DFT-r2SCAN run on beta-MoGe2 (I4/mmm) finished: bulk elastic modulus = 177 GPa
DFT-r2SCAN run on Sc₃CoPd₂Al₃ (P6̄2m) finished: bulk elastic modulus = 116 GPa
DFT-r2SCAN run on Be₃B₂O₆ (R3) finished: bulk elastic modulus = 209 GPa
DFT-PBE run on Zr₂Re₃Os (P6₃/mmc) finished: bulk elastic modulus = 255 GPa
r2SCAN+rVV10 run on Li₂AuBi (Cmcm) finished: bulk elastic modulus = 35 GPa
r2SCAN+rVV10 run on Sn₉Si₁₆O₃₀S₂₀ (P1̄) finished: bulk elastic modulus = 33 GPa
DFT-r2SCAN run on Sc₄Ir₇As₆ (Im3̄m) finished: bulk elastic modulus = 187 GPa
DFT-r2SCAN run on SrAgGe (P6̄m2) finished: bulk elastic modulus = 46 GPa
r2SCAN+rVV10 run on cubic K₃Sb finished: bulk elastic modulus = 16 GPa
DFT-r2SCAN run on Li₃Tc₃Ir₄Pd₂ (P6̄m2) finished: bulk elastic modulus = 172 GPa
r2SCAN+rVV10 run on TlPd2Se3 (P-3m1) finished: bulk elastic modulus = 39 GPa
DFT-r2SCAN run on MgTiTeO₆ (P4₂nm) finished: bulk elastic modulus = 184 GPa
DFT-r2SCAN run on LaFe4Si12 (Im-3) finished: bulk elastic modulus = 112 GPa
DFT-r2SCAN run on Pt2Mo-type MoNi2 (Immm) finished: bulk elastic modulus = 257 GPa
DFT-r2SCAN run on HgCd(CN)₄ (P4̄3m) finished: bulk elastic modulus = 37 GPa
DFT-PBE run on NiPtAl₂ (Fm3̄m) finished: bulk elastic modulus = 173 GPa